Calculated properties

| Compound | Symmetry | Case | Method | Remark | Calculated band gap [eV] | experiment |
|---|---|---|---|---|---|---|
| SnGeO2 | #7 | - | r2SCAN+rVV10 | - | 2.0 | - |
| TaNb3Ru4 | #123 | - | HSE | - | 0.0 | - |
| ScV2 | I4/mmm | (110) surface, 11.2 Å film | HSE | - | 0.0 | - |
| In2HfSiO7 | #8 | (010) slab, t_film = 8.8 Å | mBEEF | - | 3.2 | - |
| SrNiF4 | Cmc21 | (010) surface, 21.5 Å film | HISS | not the ground state | 7.0 | - |
| CsCl-type ScAu | - | - | HSEsol | - | 0.0 | band gap 0 eV (CsCl type, a metal, no gap) |
| Ta4Cr | - | (100) film, parent-cubic {210} orientation, thickness of about 7 Å, with replacement of the outermost tantalum by hafnium | WC | - | 0.0 | - |
| MnFeAl4 | #123 | (101) slab, t_film = 5.6 Å | HSE | - | 0.0 | - |